First-principles data

At the WC level, the (010) surface of Sc2WBiO8 (space group Cmmm) (10.3 Å film) shows a WF of 6.09 eV.
According to DFT-PBEsol, Mn<sub>3</sub>B<sub>2</sub> (101) (space group P4/mbm, tetragonal) (6.4 Å film) has a WF of 4.35 eV.
According to DFT (r2SCAN), CrAs<sub>2</sub> (010) (space group Cmc2<sub>1</sub>, orthorhombic) (11.3 Å film) has a WF of 4.96 eV.
According to r²SCAN+SOC, La<sub>8</sub>Ag<sub>2</sub>Al (110) (space group C2/m, monoclinic) (9.8 Å film) has a WF of 2.70 eV.
At the DFT (r2SCAN) level, the (001) surface of MnIr4 (space group I4/m) (5.7 Å film) (remark: not the ground state) shows a WF of 5.19 eV.
According to DFT-PBEsol, a (010)-cut slab of TiRu<sub>3</sub>Al<sub>2</sub> (about 13 Å thick ({110} on the underlying cubic axes), with Ga for the outermost Al) has a WF of 4.72 eV.
At the DFT (r2SCAN) level, the (100) surface of Yb3Co (space group Pnma) (3.6 Å film) shows a WF of 2.58 eV.
According to HSE12s, Ag<sub>2</sub>CuIn<sub>4</sub> (001) (space group C2/m, monoclinic) (16.2 Å film) has a WF of 4.06 eV.
According to DFT-PBEsol, MoIr<sub>3</sub>Al<sub>2</sub> (110) (space group P4/mmm, tetragonal) (4.1 Å film) has a WF of 4.96 eV.
At the optB88-vdW level, TaPd<sub>3</sub> (001) (space group Pmmn, orthorhombic) (14.5 Å film) shows a WF of 4.85 eV.
According to r²SCAN+D3(BJ), La<sub>2</sub>NTe (100) (space group P4/nmm, tetragonal) (9.4 Å film) has a WF of 2.38 eV.
According to MS-B86bl, MgLaAg<sub>2</sub> (11-20) (space group P6<sub>3</sub>/mmc, hexagonal) (9.6 Å film) has a WF of 3.17 eV.
At the DFT-PBEsol level, Ag<sub>4</sub>CuZn<sub>5</sub> (110) (space group P4/mmm, tetragonal) (4.2 Å film) shows a WF of 4.51 eV.
At the vdW-DF level, Co<sub>4</sub>NiCu (11-20) (space group P3m1, trigonal) (3.7 Å film) shows a WF of 4.07 eV.
According to DFT (LDA), the (110) surface of RhCo3 (space group P4/mmm) (3.6 Å film) has a WF of 4.81 eV.
At the WC level, YScPd (001) (space group Pnma, orthorhombic) (4.2 Å film) shows a WF of 1.77 eV.
According to HSE12, the (10-10) surface of Ir2B3 (space group P63/mmc) (10.7 Å film) has a WF of 5.30 eV.
According to DFT-PBEsol, SmZn<sub>2</sub>Al<sub>2</sub> (100) (space group I4/mmm, tetragonal) (8.3 Å film) (remark: not the ground state) has a WF of 3.91 eV.
At the hybrid DFT (HSE06) level, Nb substituting for Ta (site 1 of 3) in a sheet of Ta5S8 (1 in 10) (remark: doubtful: this k-mesh is coarse for a metal) shows a WF of 6.06 eV.
At the DFT (LDA) level, Sc<sub>3</sub>Zr<sub>2</sub>N<sub>4</sub> (10-11) (space group R-3m, rhombohedral) (8.3 Å film) shows a WF of 3.82 eV.
According to r²SCAN+SOC, ordered Hf<sub>0.5</sub>Ti<sub>1.5</sub>Cu (110) (space group P4mm, tetragonal) (6.3 Å film) has a WF of 3.98 eV.
At the SCAN+rVV10 level, La<sub>3</sub>NTeSe (010) (space group P2<sub>1</sub>/m, monoclinic) (4.2 Å film) shows a WF of 2.36 eV.
According to DFT (LDA), MgAg<sub>2</sub>Cu (100) (space group I4/mmm, tetragonal) (10.0 Å film) has a WF of 4.32 eV.
At the DFT (r2SCAN) level, La<sub>2</sub>Au<sub>6</sub>Al (11-20) (space group P-3m1, trigonal) (9.4 Å film) shows a WF of 4.17 eV.